- CsCl-type PdIn, Si_In, 1 in 16: r²SCAN a 3.258 Å, average distance from the dopant site to its 8 nearest neighbors 2.597 Å, relative change in mean atomic volume -0.846 %
- Hf3TiAs4 (P3m1), (11-20) surface, 5.6 Å film: HSE06 WF 4.05 eV
- NbW₂ (Fd3̄m, #227), Hf_Nb, 1 in 8: r²SCAN density of states N(E) averaged over approximately EF ± 0.4 eV 0.797 states/eV per atom
- Li₂TlCl₃, film with its surfaces parallel to the (010) planes, about 8 Å thick (on the ordered crystal's own axes), with Cs for the outermost Tl: TASK (remark: doubtful) theoretical electronic band gap 6.11 eV
- InGa2AlS6 (C2/c), neutral In interstitial, 40-atom cell: HSE06 theoretical widest DOS gap near the Fermi level EF 1.290 eV, theoretical energy gap between occupied and unoccupied states 0.000 eV
- V2Mo3Cr4 (P-3m1), (10-10) surface, 14.5 Å film: r²SCAN γ_surf 3.37 J m⁻²
- Sr₃Pd₃Si (P1̄, #2), Va_Sr× (next to 6 Pd and 2 Si), 28-atom cell, from the pure elements: HSE06 (remark: doubtful: it includes the strain energy of another functional's geometry) formation enthalpy 2.14 eV
- MoIr₄Rh₂Ga (P4/mmm, #123): PBEsol single-crystal elastic constant C33 486.9 GPa, single-crystal elastic constant C44 224.4 GPa, Γ-point frequency of the computational cell's topmost phonon branch 211.6 cm⁻¹, enthalpy of mixing ΔH_mix from the P4/mmm end members MoRh₆Ga and MoIr₆Ga -12.86 meV/atom, Hill-averaged Poisson ratio 0.269, speed of sound (longitudinal, polycrystalline) 5.674 km s⁻¹
- WCoPt₂ (Cmcm, #63): LDA density of states N(E) averaged over approximately EF ± 0.4 eV 0.979 states/eV per atom, spin polarization near EF -12.12 %, maximum local spin moment 0.550 Bohr magnetons
- SbSeCl (P6₃mc, #186), two-dimensional structure, 2 layers: GW (G0W0 from HSE06) theoretical minimum direct band gap 2.039 eV
- YRh₃Sn₂ (P6mm, #183), Bi_Sn, 1 in 12: r²SCAN density of states N(E) averaged over approximately EF ± 0.4 eV 0.302 states/eV per atom
- MoBiF₆ (R3̄, #148), Sb_Bi, 1 in 4: r²SCAN net μ_spin per cell 12 Bohr magnetons, maximum local spin moment 1.993 Bohr magnetons
- akimotoite (magnesium metasilicate), As_Mg, 1 in 8: r2SCAN+rVV10 net μ_spin per cell 1 Bohr magnetons, maximum local spin moment 0.329 Bohr magnetons
- Ba₂ZnGa₄Ge₃ (P4̄m2, #115): r²SCAN density of states N(E) averaged over approximately EF ± 0.4 eV 0.266 states/eV per atom
- (112̄0) Hf₂CSn surface (R3m, #160), 6.6 Å film: SevenNet-0 (machine-learned potential) γ_surf 1.72 J m⁻²
- (1 0 0) CuBiO₃ surface (Pnma, #62), 6.6 Å film: PBEsol+DMFT max. long-lived d moment (PM state) 0.144 Bohr magnetons, max. d-shell μ_inst 0.785 Bohr magnetons, quasiparticle mass enhancement factor m*/mb 1.135